Calculated properties

optB86b-vdW predicts that AuBr$_3$Cs$_2$Rb$_2$ (space group Cmmm, #65) (remark: doubtful: it includes the strain energy of another functional's geometry) has a mixing enthalpy with respect to Cmmm Cs$_4$AuBr$_3$ and Cmmm Rb$_4$AuBr$_3$ of 8.917 meV atom⁻¹.
optB86b-vdW gives AuBr$_3$Cs$_3$Rb (space group Amm2, #38) (remark: doubtful: it includes the strain energy of another functional's geometry) a mixing enthalpy with respect to Cmmm Cs$_4$AuBr$_3$ and Cmmm Rb$_4$AuBr$_3$ of 3.648 meV atom⁻¹.